DFT results

Within r2SCAN+rVV10, the band of the Si-O stretch of OH bonded to Si (mixed with the motion of the slab's own bonds; one mode per cell) at the reacting site after the step O-H* + O-Hf(NEtMe)3* → (O)2Hf(NEtMe)2* + HNEtMe (earlier: Hf(NEtMe)4 binds at O-H and loses NEtMe as HNEtMe) on a-SiO2 terminated by OH at an areal density of 4.1 nm⁻² (1.5 nm² surface cell) (remark: one small patch, and a learned potential made the glass; the product may have lower forms; less sure, as it couples to atoms that were held) is found to have a portion of the band attributable to the stated motion of 73 %.